Simulation summary

| formula | symmetry | case | method | result |
|---|---|---|---|---|
| vacancy-ordered double perovskite Cs2SnBr6 | Fm-3m | - | PBE0@PBE | theoretical electronic band gap 3.1 eV |
| ZrTaNb$_{4}$N$_{6}$ | P3m1, trigonal | - | MACE-MPA-0 (machine-learned potential) | E$_{form}$ -1.1 eV/atom |
| GaAlAs$_{2}$ | P$\bar{4}$m2, tetragonal | -4.5% biaxial strain in the (001) plane, other dimensions held | GW (G₀W₀@PBE) | theoretical electronic band gap 1.5 eV |
| Mg2Cd4S3Se3 | P3m1 | - | DFT (LDA) | CBM effective mass 0.12 m0 |